Calculated properties

Compound, Symmetry, Case, Functional, Remark, Result
Au7In3, P-3c1, "Pd substituting for Au (next to 7 Au and 3 In), 1 in 42", GGA-PBEsol, -, density of states within about 0.4 eV of the Fermi level 0.242 states/eV per atom
Ni8Cu3, C2/m, "neutral Cu-on-Ni antisite (next to 2 Cu and 10 Ni), 33-atom cell", r²SCAN, -, density of states within about 0.4 eV of the Fermi level 1.058 states/eV per atom; spin polarisation near the Fermi level -67.96 %; net spin moment of the cell 14.06 μB; largest spin moment on one atom 0.780 μB
Mg3TiRh4, "P4/mmm, #123", "point defect Cu_Rh, substitution level 1/16", LDA, -, density of states within about 0.4 eV of the Fermi level 0.358 states/eV per atom
In3Se4, R-3m, "Fe substituting for In (3-fold site), 1 in 12", BEEF-vdW, -, density of states within about 0.4 eV of the Fermi level 0.250 states/eV per atom; spin polarisation near the Fermi level -37.40 %; net spin moment of the cell 3.978 μB; largest spin moment on one atom 3.322 μB
Ti5Mo3C2N2, "C2, #5", "point defect B_C (next to 3 Mo and 3 Ti), substitution level 1/6", HSE, -, density of states within about 0.4 eV of the Fermi level 0.387 states/eV per atom
UOSe, P4/nmm, "neutral U vacancy, 24-atom cell", LDA+U, doubtful, density of states within about 0.4 eV of the Fermi level 0.357 states/eV per atom; spin polarisation near the Fermi level 18.95 %
BaCa3Pd, "Pm-3m, #221", "point defect B_i^{0}, 40 atoms per supercell", GGA-PBEsol, -, density of states within about 0.4 eV of the Fermi level 0.882 states/eV per atom
TiPt4Se5Te5, "P3m1, #156", "point defect Vac_Te^{0} (site 3 of 5), 45 atoms per supercell", HSE06+D3(BJ), -, density of states within about 0.4 eV of the Fermi level 0.254 states/eV per atom; spin polarisation near the Fermi level 11.63 %; largest spin moment on one atom 0.085 μB
TiIrSi, "Pnma, #62", -, r²SCAN, -, density of states within about 0.4 eV of the Fermi level 0.608 states/eV per atom
TaSe2, P-6m2, -, optB88-vdW, -, density of states within about 0.4 eV of the Fermi level 0.674 states/eV per atom
CaRh3O4, "Pm-3n, #223", -, HSEsol, -, density of states within about 0.4 eV of the Fermi level 0.404 states/eV per atom
MnRh4CuGa2, "P4/mmm, #123", "point defect Cu_Mn^{0}, 32 atoms per supercell", r²SCAN, not the ground state, density of states within about 0.4 eV of the Fermi level 0.728 states/eV per atom; spin polarisation near the Fermi level 12.49 %; net spin moment of the cell 14.24 μB; largest spin moment on one atom 3.920 μB